## theta-aluminium oxide, F-for-O substitution adjacent to the O vacancy (FO–VO), charge 0, spin 1/2, on the O site with 3 Al at a mean 1.83 Å and the O site with 3 Al at a mean 1.79 Å, about C1 symmetry, nucleus: F with 3 Al at 1.92 to 2.14 Å, part of the defect, 2.14 Å from the atom with the most spin
r2SCAN on HSE06 geometries results
Voronoi spin population of the atom: 0.035 electrons

## Si2N2O (Cmc21), B on Si's site next to N on O's site, charge -1, spin 1/2, about C1 symmetry, nucleus: Si with 1 O at 1.63 Å and 3 N at 1.70 to 1.75 Å, 3.93 Å from the atom with the most spin
HSE06 hybrid DFT results
Voronoi spin population of the atom: 0.005 electrons
local s-channel spin population (PAW-sphere projection): 0.001 electrons
PAW-sphere p spin population of the atom: 0.002 electrons
Nd↑ − Nd↓ in the atom's PAW sphere: 0.001 electrons

## baddeleyite-type hafnium dioxide, Sr-for-Hf substitution adjacent to the O vacancy (SrHf–VO), charge +1, spin 1/2, on the O site with 3 Hf at a mean 2.08 Å, about C1 symmetry, nucleus: Hf with 7 O at 2.02 to 2.26 Å, 4.19 Å from the atom with the most spin
HSE06 hybrid DFT results
remark: this charge is never the stable one
Voronoi spin population of the atom: 0.001 electrons

## 4H-carborundum (P63mc, #186), Mg-for-Si substitution adjacent to a vanadium-for-Si substitution, 4H polytype, charge +1, spin 1, on the hexagonal site of Si and the quasi-cubic site of Si, about Cs symmetry, nucleus: C with 3 Si at 1.84 to 1.86 Å and 1 Mg at 2.13 Å, with the most spin, mean of 2 alike
r2SCAN on HSE06 geometries results
Voronoi spin population of the atom: 0.414 electrons

## aluminium nitride, Be-for-Al substitution adjacent to a Mg-for-Al substitution (BeAl–MgAl), charge 0, spin 1, about C1 symmetry, nucleus: Al with 4 N at 1.83 to 1.89 Å, 1.89 Å from the atom with the most spin
r2SCAN on HSE06 geometries results
Voronoi spin population of the atom: -0.004 electrons

## diamond-cubic Ge (Fd-3m), Cu on Ge's site, at the measured lattice, charge -2, spin 1/2, about Cs symmetry, nucleus: Ge with 1 Cu at 2.35 Å and 3 Ge at 2.44 to 2.46 Å, with the most spin
PBEsol on HSE06 geometries results
remark: probably depends on the cell's size; sensitive to the k-mesh
Voronoi spin population of the atom: 0.116 electrons

## zinc-blende GaAs (F-43m), Cr on Ga's site, charge -1, spin 2, about Cs symmetry, nucleus: Ga with 4 As at 2.41 to 2.46 Å, 4.07 Å from the atom with the most spin
DD-PBE0 on HSE06 geometries results
Voronoi spin population of the atom: 0.020 electrons

## hexagonal lanthanum(III) oxide (P-3m1, #164), Co-for-La substitution (CoLa), charge +3, spin 5/2, about Cs symmetry, nucleus: La with 7 O at 2.32 to 2.75 Å, 3.4 Å from the atom with the most spin, mean of 2 alike
DD-PBE0 on HSE06 geometries results
remark: a lower, rearranged state exists
Voronoi spin population of the atom: 0.000 electrons

## hafnium zirconate (Pc, #7), Si-for-Hf substitution adjacent to a W-for-Hf substitution (SiHf–WHf), polar orthorhombic phase, Hf and Zr in alternate (001) planes, charge 0, spin 1, about C1 symmetry, nucleus: Si with 4 O at 1.65 to 1.70 Å, part of the defect, 4.15 Å from the atom with the most spin
DD-PBE0 on HSE06 geometries results
Voronoi spin population of the atom: 0.002 electrons

## HfSiO4 (I41/amd), F on O's site next to F on O's site, charge +1, spin 1/2, about C2 symmetry, nucleus: O with 1 Si at 1.63 Å and 2 Hf at 2.19 to 2.24 Å, 1.63 Å from the atom with the most spin, mean of 2 alike
r2SCAN on HSE06 geometries results
remark: this charge is never the stable one
Voronoi spin population of the atom: 0.039 electrons

## diamond cubic Si (Fd-3m), W on Si's site, charge -1, spin 1/2, about D2d symmetry, nucleus: Si with 4 Si at 2.35 to 2.36 Å, 5.95 Å from the atom with the most spin, mean of 4 alike
PBEsol on HSE06 geometries results
Voronoi spin population of the atom: 0.006 electrons

## monoclinic ZrO2 (P21/c), Al on Zr's site next to Ta on Zr's site, charge -1, spin 1/2, about C1 symmetry, nucleus: Zr with 7 O at 2.04 to 2.28 Å, 3.4 Å from the atom with the most spin
DD-PBE0 on HSE06 geometries results
Voronoi spin population of the atom: 0.007 electrons

## tetragonal rutile stannic oxide, Ta-for-Sn substitution adjacent to the Sn vacancy (TaSn–VSn), charge -2, spin 1/2, about C1 symmetry, nucleus: Sn with 6 O at 1.93 to 2.12 Å, 2.1 Å from the atom with the most spin
PBEsol on HSE06 geometries results
Voronoi spin population of the atom: -0.006 electrons

## zinc blende SiGe, Sn-for-Ge substitution adjacent to an interstitial H atom (Sn(Ge)–H(i)), an ordered alloy, charge 0, spin 1/2, about C3v symmetry, nucleus: Si with 4 Ge at 2.40 Å, 6.14 Å from the atom with the most spin, mean of 3 alike
PBEsol on HSE06 geometries results
remark: this charge is never the stable one; sensitive to the k-mesh
Voronoi spin population of the atom: 0.010 electrons

## monoclinic gallia, Mg-for-Ga substitution adjacent to a Si-for-Ga substitution (MgGa–SiGa), charge +1, spin 1/2, on the Ga site with 4 O at a mean 1.84 Å and the Ga site with 6 O at a mean 2.00 Å, about C1 symmetry, nucleus: Mg with 6 O at 2.00 to 2.14 Å, part of the defect, 2.14 Å from the atom with the most spin
HSE06 hybrid DFT results
Voronoi spin population of the atom: -0.003 electrons
local s-channel spin population (PAW-sphere projection): -0.001 electrons
PAW-sphere p spin population of the atom: -0.001 electrons

## rutile (titania), F-for-O substitution adjacent to a F-for-O substitution (FO–FO), charge 0, spin 1, about C2 symmetry, nucleus: Ti with 6 O at 1.91 to 2.00 Å, 3.56 Å from the atom with the most spin, mean of 2 alike
PBEsol on HSE06 geometries results
Voronoi spin population of the atom: 0.028 electrons

## indium(III) phosphide, P-on-In antisite (PIn), charge +1, spin 1/2, about C3v symmetry, nucleus: In with 4 P at 2.56 Å, 6.46 Å from the atom with the most spin, mean of 3 alike
PBEsol on HSE06 geometries results
remark: its structure isn't quite that of the measured centre
Voronoi spin population of the atom: 0.006 electrons

## carbon (Fd-3m, #227), Tc on a lattice site (TcC), charge 0, spin 1/2, about D2d symmetry, nucleus: C with 4 C at 1.54 to 1.56 Å, 2.96 Å from the atom with the most spin, mean of 8 alike
r2SCAN on HSE06 geometries results
Voronoi spin population of the atom: -0.001 electrons

## BN (F-43m), C on B's site next to C on B's site, charge -1, spin 1/2, about C1 symmetry, nucleus: B with 4 N at 1.53 to 1.56 Å, 2.5 Å from the atom with the most spin
r2SCAN on HSE06 geometries results
remark: this charge is never the stable one
Voronoi spin population of the atom: 0.014 electrons